With DFT-PBEsol, we obtain for ordered Ga$_{0.5}$Al$_{0.5}$P$_{0.75}$As$_{0.25}$ (Pm, No. 6) (+1.2% biaxial strain in the (100) plane) a cell length a of 6.716 angstrom, a b of 3.944 angstrom, a c of 6.825 angstrom, a density of 3.526 g/cm3, an avg. NN distance r$_{NN}$ of 2.380 angstrom and a shortest Al–neighbor distance in the first coordination shell of 2.385 angstrom.

Calculations on RuCo3Si4 (R3) (-1% biaxial strain in the (0001) plane) with DFT-PBEsol yield a mean atomic volume of 11.1 Å^3/atom.